First-principles data

ωB97X-D3(BJ) predicts that gaseous SnCl3(NC4H8)⁺ (doublet, cation of: trichloro(pyrrolidino)tin) (remark: the ion is at best metastable) has a Hirshfeld charge on the Sn atom of 0.66 e, a Hirshfeld charge on each Cl atom of -0.07 e, a Hirshfeld charge on the pyrrolidino ligand of 0.55 e, a Hirshfeld spin population on the Sn atom of 0.03, a Hirshfeld spin population on each Cl atom of 0.00 and a Hirshfeld spin population on the pyrrolidino ligand of 0.97.